| compound | symmetry | system | method | remark | spin density integrated over the atom's Voronoi cell [electrons] |
|---|---|---|---|---|---|
| monoclinic HfO2 | - | Cu_i-Y_Hf associate, charge -1, spin 1/2, about C1 symmetry, nucleus: Y with 7 O at 2.17 to 2.33 Å, part of the defect, 3.39 Å from the atom with the most spin | HSE06 | this charge is never the stable one | 0.000 |
| monoclinic ZrO2 | - | La_Zr-Cl_O associate, charge +1, spin 1/2, on the O site with 3 Zr at a mean 2.09 Å, about C1 symmetry, nucleus: La with 6 O at 2.25 to 2.46 Å and 1 Cl at 2.84 Å, part of the defect, 3.75 Å from the atom with the most spin | PBEsol on HSE06 geometries | this charge is never the stable one | 0.000 |
| rutile SnO2 | - | Pd_Sn, charge +1, spin 1/2, about C2v symmetry, nucleus: Sn with 6 O at 2.06 to 2.09 Å, 4.87 Å from the atom with the most spin, mean of 4 alike | r2SCAN on HSE06 geometries | - | 0.000 |
| HfZrO4 | Pc | Al on Zr's site next to a vacancy of O, polar orthorhombic phase, Hf and Zr in alternate (001) planes, charge 0, spin 1/2, on the O site with 2 Hf and 2 Zr at a mean 2.19 Å, about C1 symmetry, nucleus: Hf with 6 O at 2.03 to 2.23 Å, 3.52 Å from the atom with the most spin | DD-PBE0 on HSE06 geometries | - | 0.185 |
| zinc-blende GaAs | F-43m | S on As's site next to a vacancy of Ga, charge 0, spin 1, about Cs symmetry, nucleus: Ga with 4 As at 2.46 to 2.48 Å, 4.5 Å from the atom with the most spin, mean of 2 alike | r2SCAN on HSE06 geometries | the ground state is unsure | 0.032 |
| 4H-SiC | No. 186 | Ru_i, 4H polytype, charge +1, spin 1/2, about Cs symmetry, nucleus: Si with 4 C at 1.88 Å, 3.76 Å from the atom with the most spin | PBEsol on HSE06 geometries | - | 0.025 |
| Si-I | - | Fe_i-Au_Si associate, charge -1, spin 2, about Cs symmetry, nucleus: Fe with 9 Si at 2.41 to 2.88 Å and 1 Au at 2.53 Å, part of the defect and with the most spin | PBEsol on HSE06 geometries | the ground state is unsure; another electronic state than HSE06's; not a gapped ground state in this method | 2.195 |
| wurtzite GaN | No. 186 | Sn_Ga-Mn_Ga associate, charge +1, spin 2, about C1 symmetry, nucleus: Ga with 4 N at 1.94 to 1.95 Å, 3.18 Å from the atom with the most spin | PBEsol on HSE06 geometries | - | 0.014 |
| diamond-cubic Ge | - | N_Ge-C_Ge associate, at the measured lattice, charge -2, spin 1/2, about C1 symmetry, nucleus: N with 1 C at 1.24 Å and 1 Ge at 1.86 Å, part of the defect, 4.2 Å from the atom with the most spin | r2SCAN on HSE06 geometries | probably depends on the cell's size | 0.001 |